We ran PBEsol on the CaSb(11-20) surface (P6_3/mmc, no. 194) (d_slab = 14.2 Å) (remark: doubtful: the k-mesh, or the interpolation on it, may be too coarse) and found that its γ_surf is 0.59 J m-2.
We ran DD-RSH-CAM on a neutral missing Te atom (next to 2 Cd and 2 Zn) in Cd3ZnSe2Te2 (Pm, no. 6) (periodic cell with 32 atoms) and found that its calculated widest gap in the density of states around EF is 2.189 eV and its calculated ε(lowest unoccupied) − ε(highest occupied) is 2.189 eV.
When TiNb2Mo3 (P4/mmm, no. 123) is calculated with r²SCAN, the formation energy is -0.09 eV/atom.
When a neutral Ga self-interstitial in ScInGaN3 (Cm, no. 8) (periodic cell with 36 atoms) is calculated with LDA, the calculated widest gap in the density of states around EF is 0.584 eV and the calculated ε(lowest unoccupied) − ε(highest occupied) is 0.000 eV.
When a neutral Pd-on-Hf antisite defect in HfFePdAl (I-4m2, no. 119) (periodic cell with 32 atoms) is calculated with PBEsol, the mean density of states in a window of roughly ±0.4 eV centred on EF is 0.599 states/eV per atom, the M_tot per cell is 0.000 μ_B and the largest atomic spin magnetic moment is 1.617 μ_B.
We ran DD-r2SCANH on Ge substituting for Al in Sc3InAl2N6 (Pmmm) (1 in 8) (remark: doubtful) and found that its M_tot per cell is 0.500 μ_B and its largest atomic spin magnetic moment is 0.122 μ_B.
We ran r2SCAN+rVV10 on Mo substituting for Ti in ZrTi2Te6 (P-31m) (1 in 6) and found that its substitution energy E_sub is 2.54 eV.
When a two-dimensional (2D) nanosheet of SbBO3 (P-1, no. 2) (2-layer) is calculated with HSE03, the calculated Eg is 4.09 eV.
When the Ag4Sn(110) surface (I4/m, no. 87) (d_slab = 4.6 Å) is calculated with HISS, the E_vac − EF is 3.79 eV.
We ran PBEsol+D3(BJ) on the antifluorite Li2S(110) surface (Fm-3m, no. 225) (d_slab = 10.1 Å) and found that its VBM depth below vacuum is 5.39 eV.
We ran LDA on Sr4SiGe3F4 (Pm, no. 6) (remark: doubtful: it includes the strain energy of another functional's geometry) and found that its formation energy referenced to the R-3m phases of SrGeF and SrSiF is 1.637 meV atom⁻¹.
We ran BEEF-vdW on the Rh4InSe8(001) surface (F-43m, no. 216) (d_slab = 5.3 Å) (remark: doubtful: it includes the strain energy of another functional's geometry) and found that its γ_surf is 0.39 J m-2.
When the ScInCrF6(100) surface (C2, no. 5) (d_slab = 5.8 Å) is calculated with PBEsol, the VBM depth below vacuum is 4.13 eV.
We ran HSE06 on the (110) surface of MgYAu2 (P4/mmm) (7.2 Å film) and found that its mean density of states in a window of roughly ±0.2 eV centred on EF is 0.398 states/eV per atom.
When the MnFeCoNi(100) surface (I-4m2, no. 119) (d_slab = 5.2 Å) is calculated with MEAM (force field), the γ_surf is 2.00 J m-2.
When the InRhO3(001) surface (Pnma, no. 62) (d_slab = 7.9 Å) is calculated with HSE03, the calculated Eg is 1.68 eV.
We ran r²SCAN on the Mg5In2Ga(100) surface (I4/mmm, no. 139) (d_slab = 6.7 Å) and found that its average nearest-neighbor distance is 2.987 Å, its vertical distance between the film's topmost and bottommost nuclei is 5.121 Å and its min. internuclear distance is 2.830 Å.
When In4SiCS2 (I-42m, no. 121) is calculated with MS1, the V/N is 24.1 Å³ per atom.
When TaNb3Ni4Si4 (Pm, no. 6) is calculated with SevenNet-l3i5 (machine-learned potential), the formation energy is -0.74 eV/atom.
When Bi incorporated on the Si sublattice (site 4 of 7) in Si7C3 (Cm, no. 8) (1 out of 21) is calculated with LDA (remark: doubtful: it includes the strain energy of another functional's geometry), the substitution energy E_sub is 1.91 eV.
Experimentally, YSi2 (phase not stated) has a work function of 3 eV. When the ThSi2-type YSi2(110) surface (I4_1/amd, no. 141) (d_slab = 13.8 Å) is calculated with LDA, the E_vac − EF is 4.11 eV.
We ran r2SCAN+rVV10 on the AuBiAs(001) surface (P2_13, no. 198) (d_slab = 9.8 Å) and found that its mean density of states in a window of roughly ±0.2 eV centred on EF is 0.302 states/eV per atom.
We ran BLYP on La4PdPS2 (P2/m, no. 10) and found that its mean density of states in a window of roughly ±0.4 eV centred on EF is 0.743 states/eV per atom.
We ran B1WC on Ga substituting for In (next to 2 As and 2 Te) in AgIn3As2Te2 (P-4m2) (1 in 12) and found that its calculated widest gap in the density of states around EF is 0.363 eV and its calculated ε(lowest unoccupied) − ε(highest occupied) is 0.363 eV.
We ran PET-OMat-S (machine-learned potential) on the In2AlPAs2(10-10) surface (P-3m1, no. 164) (d_slab = 13.4 Å) and found that its γ_surf is 0.32 J m-2.
We ran r²SCAN on In substituting for Sn (11-fold site) in LaRhSn5 (P4/mmm) (1 in 20) (remark: doubtful: the cells may differ in a second way, such as a distortion that only some of them made, so their differences needn't come from the stated change) and found that its mean density of states in a window of roughly ±0.4 eV centred on EF is 0.411 states/eV per atom.
We ran r2SCAN+rVV10 on Ag incorporated on the Ti sublattice in orthorhombic CaTiO3 (Pnma, no. 62) (1 out of 8) (remark: doubtful) and found that its M_tot per cell is 0.110 μ_B and its largest atomic spin magnetic moment is 0.041 μ_B.
We ran r²SCAN on N incorporated on the S sublattice in Ti5S4 (I4/m, no. 87) (1 out of 12) and found that its mean density of states in a window of roughly ±0.4 eV centred on EF is 0.706 states/eV per atom.
We ran r2SCAN+D3(BJ) on a two-dimensional (2D) nanosheet of TaMoReS6 (Cm, no. 8) (1-layer slab) and found that its energy of cleavage is 0.44 J m-2.
We ran HSE06 on NiGeO3 (R-3, no. 148) and found that its cell parameter a is 4.919 Å, its unit-cell edge length c is 13.73 Å, its density ρ is 6.210 g/cm³, its average nearest-neighbor distance is 1.890 Å and its min. internuclear distance is 1.857 Å.
We ran PBEsol on Al2PAs (I-42d, no. 122) and found that its lowest optical phonon frequency at Γ (imaginary shown as negative) is 105.6 cm-1.
When K2Mg2Si2O7 (P-31m, no. 162) is calculated with PBEsol, the calculated minimum direct band gap is 5.116 eV.